DFT results

* Pb2CoZnO4 (P4/mmm): MACE-MPA-0 (machine-learned potential) (remark: without LO-TO splitting) highest-frequency Γ mode without LO–TO splitting 730 cm-1